| Compound | Case | Method | Remark | ΔE_ads, reactive, from the gas phase (exothermic < 0) [eV] |
|---|---|---|---|---|
| BF3 adsorbed on Si(111), with one CH3 on each top Si atom | coverage 0.87 per nm², reacted: split into BCH3F2 (with CH3 from the surface, unbound) and F (on Si), 1 B-F bond opened | r²SCAN+rVV10 | not checked against measurements; other products may be lower | -0.42 |
| SiCl4/cubic TaN(100) adsorption system (bare surface, distorted) | coverage 0.65 per nm², reacted: split into Si (on N) and 4 × Cl (on Ta), 4 Si-Cl bonds opened | r²SCAN+rVV10 | this method missed its lab check; the thin slab distorts; the surface is metastable, as it has a lower form; other products may be lower | -4.17 |
| BCl3 adsorbed on bare Ru(0001) | coverage 0.99 per nm², reacted: split into BCl2 (on Ru) and Cl (on Ru), 1 B-Cl bond opened | r²SCAN+rVV10 | this method missed its lab check; other products may be lower | -2.94 |
| acetylacetone (enol) adsorbed on hydroxylated monoclinic HfO2(-111), with 2.3 terminal OH and 2.3 bridging OH per nm² | coverage 0.76 per nm², reacted: split into C5H7O2 (on Hf) and H (on O), 1 O-H bond opened | r²SCAN+rVV10 | not checked against measurements; other products may be lower | -2.06 |
| NEt3 adsorbed on hydroxylated anatase TiO2(001), with 4.7 terminal OH per nm² | coverage 0.78 per nm², reacted: C6H16N (with H from the surface, unbound) | rev-vdW-DF2//r²SCAN+rVV10 | not checked against measurements; the real surface's reconstruction is left out; other products may be lower | -1.34 |
| hexafluorobutadiene adsorbed on bare C54-TiSi2(001) | coverage 0.64 per nm², reacted: split into C4F3 (on Si and Ti) and 3 × F (on Ti), 3 C-F bonds opened | optB88-vdW | not checked against measurements; the thin slab distorts; the surface is metastable, as it has a lower form; other products may be lower | -8.65 |
| atomic H adsorbed on Ge(110), with one H on each top Ge atom | coverage 0.74 per nm², reacted: H2 (with H from the surface, unbound) | HSE06-D3//r²SCAN+rVV10 | not checked against measurements; other products may be lower | -1.44 |
| Sn(NMe2)4 adsorbed on α-cristobalite SiO2(101) with 2.4 OSiMe3 and 2.4 OH per nm² | coverage 0.61 per nm², reacted: split into SnC4H12N2 (unbound), C2H6N (on Si) and C3H9N (with CH3 from the surface, unbound), 2 Sn-N bonds opened | r²SCAN+rVV10 | not checked against measurements; one of several forms of this termination; other products may be lower | -1.45 |
| atomic H adsorbed on GaAs(110), with one OH on each top Ga and one H on each top As | coverage 0.74 per nm², reacted: OH2 (with OH from the surface, unbound) | r²SCAN+rVV10 | not checked against measurements; the surface is metastable, as it has a lower form; other products may be lower | -1.53 |
| HfCl4 on Mo(110) precovered with 0.5 ML O in threefold hollow sites, (2×1) cell | coverage 0.89 per nm², reacted: split into HfCl3 (on Mo and O) and Cl (on Mo), 1 Hf-Cl bond opened | r²SCAN+rVV10 | not checked against measurements; other products may be lower | -2.80 |
| AlMe3 adsorbed on chlorinated α-Al2O3(0001), with 5.1 terminal Cl and 5.1 bridging OH per nm² | coverage 0.73 per nm², reacted: split into AlC2H6Cl (with Cl from the surface, on Cl) and CH3 (on Al), 1 Al-C bond opened | ωB97M-V//r²SCAN+rVV10 | not checked against measurements; counts from the monomer, though the vapour can be largely dimers; other products may be lower | -0.95 |
| GeCl4 adsorbed on bare RuAl(110) | coverage 1.00 per nm², reacted: split into GeCl (on Ru) and 3 × Cl (on Al and Ru), 3 Ge-Cl bonds opened | rev-vdW-DF2 | the same calculation in r2SCAN+rVV10 missed its lab check | -4.75 |
| AlMe3 adsorbed on bare Si0.5Ge0.5(100), with buckled dimers (p(2×2)) | coverage 0.82 per nm², reacted: split into AlC2H6 (on Ge and Si) and CH3 (on Si), 1 Al-C bond opened | ωB97M-V//r²SCAN+rVV10 | the same calculation in r2SCAN+rVV10 missed its lab check; one random arrangement of the alloy; counts from the monomer, though the vapour can be largely dimers | -2.47 |
| CO on an a-InGaZnO4 surface with an OH density of 6.9 nm⁻² | coverage 0.86 per nm², reacted: CHO2 (with OH from the surface, on In and Zn) | RPBE-D3//r²SCAN+rVV10 | not checked against measurements; one small patch, and a learned potential made the glass; the surface is metastable, as it has a lower form; other products may be lower | -0.25 |
| InI3 adsorbed on bare Cu(111) | coverage 1.14 per nm², reacted: split into In (on Cu) and 3 × I (on Cu), 3 I-In bonds opened | r²SCAN+rVV10 | this method missed its lab check; counts from the monomer, though the vapour can be largely dimers; other products may be lower | -4.14 |
| F2 on fluorinated wurtzite ZnO(10-10) with 11.9 F/nm² | coverage 0.75 per nm², reacted: split into 2 × F (on Zn), 1 F-F bond opened | ωB97M-V//r²SCAN+rVV10 | not checked against measurements; the surface is metastable, as it has a lower form; other products may be lower | -3.59 |
| HCl on clean NiSi(010) (Pnma setting, b the shortest axis) | coverage 0.89 per nm², reacted: split into Cl (on Si) and H (on Si), 1 Cl-H bond opened | RPBE | not checked against measurements; the thin slab distorts; the surface is metastable, as it has a lower form; other products may be lower | -1.68 |
| H2O(ads) on clean Nb(110) | coverage 0.81 per nm², reacted: split into OH (on Nb) and H (on Nb), 1 O-H bond opened | r²SCAN+rVV10 | this method missed its lab check; other products may be lower | -3.32 |
| thiophene adsorbed on bare Co(0001) | coverage 1.19 per nm², reacted: its S on 2 Co, 1 of its C on 3 Co, 3 of its C on 1 Co, rearranged, and in the adsorbate 1 S-C bond opened | vdW-DF2 | the same calculation in r2SCAN+rVV10 missed its lab check; other products may be lower | -0.87 |
| SiHCl3(ads) on clean Rh(111) | coverage 1.01 per nm², reacted: split into SiCl2 (on Rh), H (on Rh) and Cl (on Rh), 1 Si-H and 1 Si-Cl bonds opened | r²SCAN+rVV10 | this method missed its lab check; other products may be lower | -3.49 |
| O3 on a GaN(0001) slab with NH2 on three out of four top Ga atoms and NH3 on the others | coverage 0.95 per nm², reacted: split into O (on N) and O2 (unbound), 1 O-O bond opened | RPBE-D3//r²SCAN+rVV10 | not checked against measurements; the slab has an unscreened polarization field; other products may be lower | -1.62 |
| SiHMe3 adsorbed on bare W(110) | coverage 0.88 per nm², reacted: split into SiC3H9 (on W) and H (on W), 1 Si-H bond opened | rev-vdW-DF2 | the same calculation in r2SCAN+rVV10 missed its lab check; other products may be lower | -1.95 |
| HF on hydroxyl-covered β-Ga2O3(010), terminal OH density 5.8 nm⁻², bridging OH density 5.8 nm⁻² | coverage 0.73 per nm², reacted: split into F (on Ga) and OH2 (with OH from the surface, unbound), 1 F-H bond opened | rev-vdW-DF2//r²SCAN+rVV10 | not checked against measurements; other products may be lower | -1.03 |
| SiH2Cl2 on clean monoclinic ZrO2(-111) | coverage 0.75 per nm², reacted: split into SiH2Cl (on O and Zr) and Cl (on Zr), 1 Si-Cl bond opened | ωB97M-V//r²SCAN+rVV10 | not checked against measurements; other products may be lower | -2.89 |
| CF/NH-terminated TiN(111), NH filling the next N layer | coverage 1.08 per nm², reacted: split into CHN (with NH from the surface, unbound) and F (on Ti), 1 C-F bond opened | rev-vdW-DF2 | not checked against measurements; an idealized termination; other products may be lower | -4.24 |
| HI on the 0.25 ML fcc-O (2×2) precovered Ir(111) surface | coverage 0.98 per nm², reacted: split into I (on Ir) and H (on O), 1 I-H bond opened | r²SCAN+rVV10 | not checked against measurements; other products may be lower | -2.21 |
| Hf(MeCp)2Me(OMe) adsorbed on bare RuO2(110) | coverage 0.85 per nm², reacted: its Hf on 1 O, rearranged, and in the adsorbate 4 Hf-C bonds opened and 1 C-C bond formed | vdW-DF2 | the same calculation in r2SCAN+rVV10 missed its lab check; other products may be lower | -3.03 |